Calculated properties

r2SCAN meta-GGA run on Ca3Hf2O7 (Cmc21) finished: volume per atom = 13.3 Å³ per atom
r2SCAN meta-GGA run on KBa₃Al₅SiO₁₂Te (P2, #3) finished: volume per atom = 18.9 Å³ per atom